Tm3Au3Bi4 (I-43d) by HSE (remark: 4f levels left out) => calculated minimum direct band gap 0.86 eV
Rb3CuSe2 (R-3c), (11-20) slab by r²SCAN+rVV10 => ionization energy 2.70 eV
TaRh2Pd (I4/mmm) by r²SCAN => calculated density 13.85 g/cc, E_compound − E_competing phases 117 meV per atom, cohesive energy per atom 6.18 eV/atom, electronic density of states at the Fermi level N(EF) 0.82 per eV per atom
ZrMo2O8 (C2/m) by HSE => calculated Eg 4.21 eV
LuBi17In6O36 (P1), (01-1) surface by r²SCAN => surface energy per unit area 0.46 J/m2
Ge32PSe31 (Pm-3m) by r²SCAN => calculated density 5.68 g/cc, E_compound − E_competing phases 105 meV per atom, cohesive energy per atom 3.34 eV/atom, electronic density of states at the Fermi level N(EF) 0.12 per eV per atom
MnFe2Ge3 (Cmmm) by r²SCAN => maximum on-site magnetic moment 2.50 Bohr magnetons, magnetic polarization J 0.00 T, magnitude of the spin polarisation of the Fermi-level density of states 0.00 %, FM stabilisation energy against the most favourable competing order -8 meV per magnetic atom
Ti5Sb3 (Pnma) by r²SCAN (remark: the magnetic order is undecided) => total magnetic moment per atom 0.00 μB per atom
Ba2Ru7O18 (P-1), neutral O vacancy by r²SCAN => vacancy formation energy of the most electronegative element 3.06 eV, total magnetic moment change ΔM upon vacancy formation 0.01 Bohr magnetons
B1 SrO by r²SCAN+rVV10 => calculated density 5.07 g/cc, E_compound − E_competing phases -847 meV per atom, cohesive energy per atom 5.44 eV/atom; vs expt.: density = 5.04 g/cm³, cohesive energy = 5.2 eV per atom (atomization enthalpy at 298 K, from measured heats, thermochemical cycle)
LuWO4 (P2/c) by r²SCAN+U => volume 11.8 A^3/atom
RhSb (Pnma), (011) surface by r²SCAN => surface energy per unit area 0.86 J/m2
RaSr3Ti4O12 (Im-3m) by r²SCAN+rVV10 => shear elastic modulus 120 GPa, tensile modulus 297 GPa
Sr4FePtO8 (Cmmm) by r²SCAN => shear elastic modulus 53 GPa, tensile modulus 140 GPa
Li4Bi2O5 (P-1) by the study of doping limits (r²SCAN, against HSE06's band edges) => p-type doping limit above the VBM 1.07 eV
Sr4BiV6MoO22 (P1) by HSE => calculated minimum direct band gap 2.10 eV
Nd2Zn15Ge2 (R-3m) by GGA-PBEsol => compression modulus 90 GPa
NaCaBN2 (Pnma) by HSE => calculated minimum direct band gap 3.00 eV
Sc2Ge (Pnma) by r²SCAN+rVV10 => calculated density 4.52 g/cc, E_compound − E_competing phases 80 meV per atom, cohesive energy per atom 4.92 eV/atom, electronic density of states at the Fermi level N(EF) 0.45 per eV per atom
Pd5TlAs (P4/mmm), (112) slab by RPA, on RPBE's structures => RPA adsorption energy of OH 0.39 eV
Ba7MgAs16S32 (P1) by HSEsol => heat of formation -0.76 eV/atom
Ta3Be2 (P4/mbm) by r²SCAN => contribution of {001} to the surface area of the equilibrium crystal shape (ECS) 4.4 %
Y3InO6 (R-3), Y antisite on the In site (Y_In) by the study of a defect in DD-RSH-CAM (with r²SCAN's lattice and size correction) => depth of the defect donor level below the conduction band edge (DD-RSH-CAM functional) 5.43 eV
Rb2AgTaS4 (Fddd) by r²SCAN => optical dielectric constant calculated with r2SCAN 3.70
LaHf3N5 (Cmcm) by r²SCAN => calculated density 10.43 g/cc, E_compound − E_competing phases -46 meV per atom, cohesive energy per atom 7.11 eV/atom
ordered Mg0.8Zn0.2Se (Cmc2_1) by HSE => calculated minimum direct band gap 3.35 eV, calculated SOC-corrected band gap 3.23 eV, calculated density 3.60 g/cc, E_compound − E_competing phases 6 meV per atom
Fe5Co6Al (Immm) by r²SCAN => compression modulus 201 GPa
WSeS (P-3m1) by HSE06+D3 => total magnetic moment per atom 0.00 μB per atom
Al2WO6 (Pbcn) by r²SCAN => total magnetic moment per atom 0.00 μB per atom
wurtz-stannite Cu2MgSiSe4 by r²SCAN+rVV10 => shear elastic modulus 25 GPa, tensile modulus 67 GPa
YMoON (Pnma), no spin by r²SCAN => heat of formation -1.92 eV/atom
CdI2-type HfS2, (0001) slab by r²SCAN+D4 => surface energy per unit area 0.11 J/m2